Crystal, Symmetry, Method, Result
monoclinic CoAsTe, P21/c, r²SCAN, magnetic moment per atom 0.00 Bohr magnetons per atom
SrNb3O6, Immm, r²SCAN, atomic volume 12.6 Å3/atom
hexagonal Na2Nb3Tc3Te6, P-6, r²SCAN, atomic volume 25.4 Å3/atom
LiMn2Ge2, I4/mmm, r²SCAN, atomic volume 17.6 Å3/atom
tetragonal Sr2GaOsO6, P4/mmm, r²SCAN, largest atom-resolved magnetic moment 1.17 μB; saturation magnetization 0.00 T; ferromagnetic stabilization energy relative to the lowest competing magnetic order -234 meV per magnetic atom
hexagonal Ta4C3N, P63/mmc, r²SCAN, mass per unit volume 14.46 g/cc; ΔE vs. competing phases 64 meV/atom; crystal binding energy relative to isolated atoms 8.22 eV atom⁻¹; total density of states (TDOS) at E_F 0.26 per eV per atom
monoclinic Ag2InAlSe4, Pc, HSE, calculated band gap 1.68 eV
Rb2LiAlF6, P-3m1, r²SCAN, magnetic moment per atom 0.00 Bohr magnetons per atom